Simulation summary

Compound & Space group & System & Functional & Energy of substitution [eV] \\
\hline
MgSc2HfO6 & R3 & Nb substituting for Hf, 1 in 4 & MACE-MPA-0 (machine-learned potential) & 2.40 \\